We ran PET-OMAD-S (machine-learned potential) on ordered Hf0.5Zr0.5Mo2O8 (C2) (+1% biaxial strain in the (001) plane) and found that its V/N is 13.0 Å³/atom.

We ran rMS-RPBEl on PtSe2 (Pnnm) and found that its density of states within about 0.2 eV of the Fermi energy is 0.483 states/eV per atom.